Computed values

Compound  Symmetry  System  Theory  Remark  Result
amorphous indium-zinc oxide (1:2 In:Zn)  -  O atom (neighbours Zn at 2.02 Å (which has 5 O), Zn at 2.06 Å (4 O), In at 2.38 Å (6 O), In at 2.41 Å (6 O), In at 2.42 Å (6 O)), defect-free quenched configuration #4, spectral broadening 1 eV, measured ZnO peak used as the energy calibration standard  LAK with a full core hole on r2SCAN geometries  such values missed their lab check; a learned potential made the glass  onset energy of the oxygen K-edge NEXAFS spectrum at the 0.25 Mb level 531.63 eV; E_centroid (O K-edge XAS, 528–548 eV) 537.85 eV; photon energy of the 1st of 2 absorption maxima at the oxygen K edge 533.8 eV; hν at the 2nd of 2 O K-edge absorption maxima 537.8 eV
amorphous InGaZnO_x (In/Ga/Zn molar ratio 1/4/1)  -  Zn atom (bonded to 5 O; to 4 O without the defect; 2.48 Å from the defect) at an O vacancy with one H 2.5 Å away (charge +1; as H on metal; the missing O was bonded to 3 Ga; the metals nearest to the vacant site are Ga at 1.8 Å, Ga at 2.2 Å, Ga at 2.3 Å, Zn at 2.8 Å and Ga at 3.1 Å)  LAK on r2SCAN geometries  such values missed their lab check; a learned potential made the glass; the sign means little, as η is near 1  ⁶⁷Zn quadrupolar coupling constant C_Q 6.9 MHz
gaseous Ta(CH3)3(OH)Cl  -  -  ωB97X-D3(BJ)  -  dipole moment 3.86 D
MgZnO2:Al (Pmc2₁, No. 26) with Al substituting for 3.12% of the Zn (6.6×10²⁰ cm⁻³)  -  ordered alloy, neutral dopants in a periodic supercell, undoped r2SCAN lattice parameters, without SOC  LAK on r2SCAN geometries  not checked against measurements  energy shift upon doping of the lowest component of the split valence band maximum -0.065 eV; spectral weight of the lowest sublevel of the split valence band edge 30 %; doping-induced shift of the second-lowest sublevel of the split valence band edge 0.038 eV; spectral weight of the second-lowest VBM-derived level 58 %
Y2O3 in non-crystalline form  -  one triplet O2 molecule  PBE0-D3(BJ) on r2SCAN+rVV10 geometries  not checked against measurements; a learned potential made the glass; the search can miss sites where the gas takes an electron or reacts; for the intact gas, which may also react with the glass; may be too low, as a cell with no path isn't counted; in some cells the gas reacts beyond the saddle, or the gas is partly an ion, which semilocal DFT favours, or some of the gas's spin passes to the glass, or a lower path may be missing, or the top is approximate, as no saddle converged, or counted from a lower form of the glass, or one of the path's saddles is unconfirmed, so the barrier may be too low, or the barrier is only a lower bound for its path  median activation energy of permeability for 3 model cells (peak of the lowest-barrier path across the glass, gas-phase reference) 2.99 eV
the gas-phase ligand exchange Ta(CH3)Cl4 + Al(CH3)3 → Ta(CH3)2Cl3 + Al(CH3)2Cl  -  -  collision-limit rate theory on CCSD(T)//ωB97X-D3(BJ)  not checked against measurements; no saddle was found, and the real rate may be far lower  log10 of an upper limit on the rate constant (cm³ molecule⁻¹ s⁻¹) at 100 °C in the high-pressure limit -9.5; log10 of an upper limit on the rate constant (cm³ molecule⁻¹ s⁻¹) at 200 °C in the high-pressure limit -9.5; log10 of an upper limit on the rate constant (cm³ molecule⁻¹ s⁻¹) at 300 °C in the high-pressure limit -9.4; log10 of an upper limit on the rate constant (cm³ molecule⁻¹ s⁻¹) at 400 °C in the high-pressure limit -9.4
Co_3/Si0.5Ge0.5(100)-(2×1) with each surface dimer atom capped by one H  -  putative global minimum, including any reaction with the surface  r2SCAN+rVV10  this method missed its lab check; an atom lies within the surface; it reacts with the surface, and a lower structure may well be missing  per-atom dissociation energy of the supported cluster into isolated adatoms 0.38 eV
hydroxylated hexagonal La2O3(0001) at a coverage of 10.0 OH per nm²  -  reaction O-Zr(NMe2)3* + H2O → O-Zr(NMe2)2(OH)* + HNMe2 (co-reactant's ligand exchange; following O-H* + Zr(NMe2)4 → O-Zr(NMe2)3* + HNMe2; the grafted Zr is bonded to one O and two OH of the surface), lateral cell area of 1.20 nm²  r2SCAN+rVV10  this method missed its lab check on barriers; a higher saddle may lie on the way; the saddle covers only a later part of the step; the saddle covers only part of the step  reverse barrier from the adsorbed products 0.01 eV
1T-hafnium disulphide  -  ruthenium interstitial (Ru_{i})  DFT-HSE06  a lower state may be missing; less sure for a partly filled d or f shell; this method missed its lab check  (+2/0) charge transition level above the VBM 1.62 eV; (+2/0) charge transition level below the CBM 0.24 eV
gas-phase dissociation NiF(iPr-amd)⁺ → NiF + iPr-amd⁺ (rearranged)  -  iPr-amd: N,N'-diisopropylacetamidinato  ωB97M-V//ωB97X-D3(BJ)  not checked against measurements; a ground state's spin is unsure  0 K dissociation energy 1.75 eV
gallium(III) nitride (GaN)  P63mc, #186  Cu_Ga at an (a+c)-type threading mixed dislocation, b = (1/3)⟨11-23⟩, u = [0001], gliding on (1-100), lowest-energy core of those found, linear defect density 1/(10.4 Å)  HSE06 on r2SCAN geometries  the same calculation in r2SCAN missed its lab check in Si; may not be converged with the cell's size; the clean core glided as it trapped holes  Eb to the dislocation (Eb > 0 attractive), EF − E_VBM = 1 eV 2.34 eV; Eb to the dislocation (Eb > 0 attractive), EF − E_VBM = 2.79 eV 2.01 eV
O diffusion along the Σ13 (320)[001] symmetric tilt grain boundary in fcc Cu  -  -  DFT-PBEsol  the same calculation in r2SCAN missed its lab check  segregation energy relative to the most stable site in bulk Cu (negative = favourable) -1.16 eV
hydroxylated wurtzite ZnO(10-10) with 3.0 terminal OH, 3.0 bridging OH and 3.0 H2O per nm²  -  C atom (in C9H24HfN3; bonded to 3 H and N; 1.7 Å above the adsorbate-free surface's top heavy atom; one of 2 alike) of the adsorbed product of the step O-H* + Hf(NEtMe)4 → O-Hf(NEtMe)3* + HNEtMe, θ = 0.75 nm⁻²  HSE06 ΔSCF on r2SCAN+rVV10 geometries  not checked against measurements; the product may have lower forms  core-level C 1s binding-energy shift relative to C bonded to 3 H and N in gaseous Hf(NEtMe)4, a mean over 4 such atoms -1.18 eV
β-Si3N4  P63/m  Ge on Si's site next to Si on N's site, charge +2, Cs symmetry, local vibrational mode: the highest of 3, mainly a stretch of N-Si  DFT-r2SCAN  may lie within the host's longitudinal optical band  modal KE fraction (N neighbour, 1.67 Å from defect Si) 0.66; KE(defect Si)/KE(mode) 0.12
amorphous InGaZnO_x (In/Ga/Zn molar ratio 3/2/1)  -  In atom (with a share of the trapped electrons; neighbours O at 2.21, 2.29, 2.35, 2.39 and 2.44 Å; nearest metal In at 3.02 Å; 3.25 Å from the defect) at an O vacancy holding one H (charge -1; as H on metal; the missing O was bonded to 2 In, 1 Ga and 1 Zn; nearest metals Zn at 1.8 Å, Ga at 2.0 Å, In at 2.2 Å, In at 2.6 Å and In at 3.3 Å)  DFT-r2SCAN  not checked against measurements; a learned potential made the glass; it may ionize in a larger cell; metals trap two of the electrons, and in HSE06 such forms are almost never as stable as charge +1; includes a lasting rearrangement of the glass; without the cell's charged background, about 0.2 eV higher per unit of positive charge; with the core hole its sign may differ  In 1s binding energy shift in the initial-state approximation, relative to the In mean in the pristine film 0.54 eV; initial-state In 1s core-level binding energy shift relative to the same atom in the defect-free structure -0.06 eV
the aqueous cleavage of the Si-O bond of Si(OSiH3)3-OH (a cluster model of SiO2) by F⁻  -  3 further explicit waters, etchant at 1 mol/L, associative path  ωB97M-V/SMD//B3LYP-D4  this method missed its lab check  in vacuo electronic energy contribution to the free energy of activation at 25 °C -44.2 kJ/mol; contribution of the zero-point energy change to the free energy of activation at 25 °C 1.4 kJ/mol; thermal enthalpy component of the free energy barrier at 25 °C -5.2 kJ/mol